Simulation summary

Q: What does TASK give for an O vacancy with added N near the interface of amorphous HfO2 on monolayer WSe2 (2.0 Å into the amorphous HfO2 from interface 1) (remark: one site in one model; one charge is only metastable; includes a wider rearrangement of the stack; the same calculation in HSE06 missed its lab check)?
A: The trap level Et(+1/-1) measured from EV of the WSe2 monolayer is -0.03 eV.